Task: estimate the DFT-r2SCAN result for Fe4Zn in I4/m.
Answer: real part of the dielectric constant at a wavelength of 633 nm -4.6 and ε″(633 nm) 16

Q: What does DFT-HSE06 give for lithium lanthanum telluride (LiLaTe2) in Pmmn, #59?
A: The computed electronic band gap is 1.21 eV.